Calculated properties

## tetragonal TiNbRu2(110) (P4/mmm), 8.6 Å thick
DFT (LDA) results
density of states within about 0.2 eV of the Fermi level: 0.765 states/eV per atom

## zincblende GaBi(110), 11.2 Å thick
RPBE results
remark: doubtful
density of states within about 0.2 eV of the Fermi level: 0.045 states/eV per atom

## orthorhombic Nb2AsP(010) (Imm2), 6.8 Å thick
WC results
density of states within about 0.2 eV of the Fermi level: 0.648 states/eV per atom

## hexagonal TaWN2(11-20) (P-6m2), 8.7 Å thick
DFT-r2SCAN results
density of states within about 0.2 eV of the Fermi level: 0.316 states/eV per atom

## orthorhombic Y2Al2GeSi(010) (Amm2), 4.0 Å thick
DFT-PBE results
remark: doubtful
density of states within about 0.2 eV of the Fermi level: 0.468 states/eV per atom

## FeB-type HfSi (Pnma), (010) surface, 7.5 Å film
LDA (VWN) results
density of states within about 0.2 eV of the Fermi level: 0.500 states/eV per atom

## Zr, (0001)-cut slab, with a thickness of about 8 Å
DFT-r2SCAN results
density of states within about 0.2 eV of the Fermi level: 1.175 states/eV per atom

## hcp Pb (P63/mmc)
DFT-PBE results
density of states within about 0.2 eV of the Fermi level: 0.568 states/eV per atom
mean Fermi velocity: 11.16 10⁵ m/s

## NbWMo2 (Cmm2), (010) surface, 9.1 Å film
DFT-PBE results
density of states within about 0.2 eV of the Fermi level: 0.811 states/eV per atom

## hexagonal AgAl(11-20) (P-6m2), 5.9 Å thick
DFT-PBE results
density of states within about 0.2 eV of the Fermi level: 0.347 states/eV per atom

## tetragonal Zr5Te4(110) (I4/m), 22.8 Å thick
DFT-PBEsol results
density of states within about 0.2 eV of the Fermi level: 0.578 states/eV per atom

## tetragonal Hf3C2N(001) (I4/mmm), 6.9 Å thick
DFT-r2SCAN results
density of states within about 0.2 eV of the Fermi level: 0.195 states/eV per atom

## α-Sn (Fd-3m), (110) surface, 18.8 Å film, hydrogen-capped
DFT (LDA) results
remark: doubtful
density of states within about 0.2 eV of the Fermi level: 0.029 states/eV per atom

## orthorhombic FeB4
SCAN results
density of states within about 0.2 eV of the Fermi level: 0.273 states/eV per atom

## rhombohedral WMo3(0001) (R-3m), 5.5 Å thick
DFT-PBE results
density of states within about 0.2 eV of the Fermi level: 1.110 states/eV per atom

## NiFe (R-3m), (10-10) surface, 5.7 Å film
DFT-PBEsol results
density of states within about 0.2 eV of the Fermi level: 1.113 states/eV per atom
spin polarisation near the Fermi level: -72.46 %
largest spin moment on one atom: 2.856 μB